First-principles data

Task: estimate the MACE-MPA-0 (machine-learned potential) result for Co5Pd3 in P-6m2, hexagonal.
Answer: C44 50.55 GPa, Poisson's ratio (Voigt–Reuss–Hill average) 0.329, longitudinal sound speed in the polycrystalline material 5.181 km s⁻¹, aggregate shear-wave velocity VS 2.616 km s⁻¹ and Debye characteristic temperature from elastic data 373.4 K

Task: estimate the SevenNet-0 (machine-learned potential) result for NbSi7C8 in P3m1, trigonal.
Answer: C44 85.86 GPa, Poisson's ratio (Voigt–Reuss–Hill average) 0.280, longitudinal sound speed in the polycrystalline material 9.718 km s⁻¹, aggregate shear-wave velocity VS 5.375 km s⁻¹ and Debye characteristic temperature from elastic data 803.5 K